NbRh2Cu (space group P4/mmm, no. 123) | DFT (PBEsol) | volume: 13.8 Å^3/atom
Al2NP (space group Pmc21, no. 26), at 4 GPa | PET-OMAD-S (machine-learned potential) | volume: 14.3 Å^3/atom
Zr2AuZn (space group P4/mmm) | PET-OMat-S (machine-learned potential) | elastic modulus C44: 62.82 GPa | Poisson's ratio (Hill): 0.359
ZrTiPbO2 (space group Cmcm, no. 63) | MACE-MPA-0 (machine-learned potential) | bulk modulus B0: 88 GPa
MnV3Se8 (space group P-3m1, no. 164) | r2SCAN+rVV10 | magnetic moment: 0.53 μB/atom
CuS (copper(II) sulfide) (space group P63mc, no. 186), +1.2% (0001) biaxial strain | r2SCAN+D3(BJ)-ATM | N(E) within ~0.4 eV of EF: 0.776 states/eV per atom | energy difference ΔE with respect to the unstrained lattice: 1.941 meV/atom | half-trace of the in-plane stress tensor (compression negative): 1.490 GPa
Ca2BiIO6 (space group R3, no. 146) | GAM | elastic modulus C13: 29.80 GPa | elastic modulus C33: 75.28 GPa | elastic modulus C44: 25.81 GPa | Poisson's ratio (Hill): 0.284 | longitudinal acoustic velocity (polycrystalline average): 4.236 km s⁻¹ | isotropic aggregate VS: 2.325 km s⁻¹
ScRhCuMg (space group F-43m) | OFR2 | formation energy per atom: -0.46 eV per atom
LaGa2Al4 (space group Cmmm) | TM | volume: 18.8 Å^3/atom
CdMg2Zn2STe4 (space group Cm, no. 8) | MACE-MPA-0 (machine-learned potential) | volume: 30.8 Å^3/atom
wurtzite beryllium sulfide (space group P63mc, no. 186), +1% (0001) biaxial strain | DFT (PBEsol) | volume: 14.4 Å^3/atom
Mn5S2Te3 (space group R3m, no. 160), using the Zn5S2Te3 cell parameters | DFT (r2SCAN) | mean nearest-neighbour distance: 2.472 Å | average distance from the Mn site to its 4 nearest neighbors: 2.542 Å
CaRhN (space group P42/mmc, no. 131) | HISS | minimum optical phonon frequency ω_min at the Γ point (imaginary modes negative): 98.34 cm^-1
CaTl2I4 (space group C2/m, no. 12) | DFT (PBEsol) | direction-averaged hole mass mh (harmonic mean): 0.491 m_e
AgSc2In (space group P4/mmm) | DFT (LDA) | N(E) within ~0.2 eV of EF: 1.114 states/eV per atom
Ti2NbIn (space group P4/mmm, no. 123) | PET-OMat-S (machine-learned potential) | minimum optical phonon frequency ω_min at the Γ point (imaginary modes negative): 124.0 cm^-1
K2HgPbO4 (space group P2/m, no. 10) | hybrid DFT (HSE06) | formation energy per atom: -0.93 eV per atom
La2GaAl (space group R3m, no. 160) | r2SCAN-L | calculated band gap: 0.00 eV
Zr5Hg (space group P4/mmm, no. 123) | MACE-MPA-0 (machine-learned potential) (remark: without LO-TO splitting) | highest Γ-point phonon frequency: 152 cm^-1
BaPbSnO4 (space group Cmcm, no. 63) | DFT (PBEsol) | calculated band gap: 2.73 eV
Mg3Cd3Zn4Sn2 (space group I4/mmm, no. 139) | BEEF-vdW | N(E) within ~0.4 eV of EF: 0.370 states/eV per atom
AgInTe2 (silver indium telluride) (space group R3m, no. 160) | DFT (LDA) (remark: doubtful: it includes the strain energy of another functional's geometry) | energy relative to the I-42d phase: 50.98 meV/atom
Ti3Pt2Al (space group P4/mmm, no. 123) | DFT (PBEsol) | elastic modulus C33: 266.1 GPa | elastic modulus C44: 121.4 GPa | Poisson's ratio (Hill): 0.281 | longitudinal acoustic velocity (polycrystalline average): 5.345 km s⁻¹ | isotropic aggregate VS: 2.951 km s⁻¹ | elastic Debye temperature θD: 394.8 K
YCu3Al2 (space group Cmmm) | PET-MAD-S 1.6 (machine-learned potential) | volume: 15.7 Å^3/atom
NaHS (sodium hydrosulfide) (space group I4mm, no. 107) | SCAN | volume: 18.4 Å^3/atom
MgZn3Se4 (space group Pm) | DFT (r2SCAN) | direction-averaged hole mass mh (harmonic mean): 0.402 m_e
B2 CoFe, -2.4% (110) biaxial strain | DFT (r2SCAN) | magnetic moment: 2.39 μB/atom; vs experimental value: unstrained CoFe (Pm-3m): saturation moment per atom = 2.4 μB (nearly complete atomic order)
In4PAsSb2 (space group R3m) | MACE-MPA-0+D3(BJ) (machine-learned potential) | formation energy per atom: -0.07 eV per atom
BaPbSn2F8 (space group Imm2) | hybrid DFT (HSE06) (remark: doubtful) | electron effective mass m*: 1.33 m_e
ZrWSe3Te (space group P3m1), at 4 GPa | hybrid DFT (HSE06) | N(E) within ~0.2 eV of EF: 0.314 states/eV per atom
Cu6Zn2N (space group Fm-3m, no. 225) | DFT (PBEsol) | N(E) within ~0.2 eV of EF: 0.375 states/eV per atom | G_Hill: 40.96 GPa | isotropic Young's modulus in the Voigt–Reuss–Hill (VRH) scheme: 112.9 GPa | elastic modulus C11: 198.8 GPa | elastic modulus C12: 131.0 GPa | elastic modulus C44: 46.45 GPa
Cd3Pt4Hg (space group I4/mmm) | optB88-vdW | N(E) within ~0.2 eV of EF: 0.261 states/eV per atom